With LAK, we obtain for HfTaN2 (P-6m2) a calculated band gap of 0.00 eV.
With PBE+D3(BJ), we obtain for monoclinic SnGe4SiN8 (Pm) a calculated band gap of 1.94 eV.
With PBEsol, we obtain for trigonal SnCdSb2 (P3m1) (uniaxial [0001] strain of +3%, laterally clamped) a calculated band gap of 0.00 eV.
Calculations on monoclinic SiWO5 (Pm) (+1.5% biaxial strain in (001), no Poisson relaxation) with rev-vdW-DF2 yield a calculated band gap of 2.68 eV.